PBE gives NiMoP2 in P63/mmc an a of 3.350 Å and a c of 11.17 Å. r2SCAN+D3(BJ) predicts that an atomically thin sheet of Ga₂TeSe in R3m (1 layer) (remark: doubtful) has an IP of 5.35 eV. PBEsol gives a neutral vacancy on the phosphorus sublattice in zinc-blende indium phosphide (32-atom cell) (remark: doubtful) a total magnetic moment per cell of 0.311 μB and a largest on-site spin moment of 0.013 μB. PBE+D3 predicts that Ge substituting for Al in MgInAlO4 in R3m (1 in 4) (remark: doubtful: it includes the strain energy of another functional's geometry) has a ΔE_sub of 5.10 eV. r2SCAN predicts that the Mg₂PdPt(010) surface in C2/m (7.5 Å film) has an E_vac − E_F of 3.71 eV. PET-OMat-S (machine-learned potential) predicts that ZnMgSi₂N₄ in Pc has an average volume per atom of 10.7 Å^3/atom. PBEsol gives a neutral vacancy on the tin sublattice in SnInAg₂ in P4/mmm (32-atom cell) a mean radial shift ⟨Δr⟩ of the defect's first neighbours (negative if inward) of -0.118 Å and a maximum atomic displacement in the host lattice of 0.303 Å. PBEsol gives LaYS3 in P3m1 an average volume per atom of 24.0 Å^3/atom.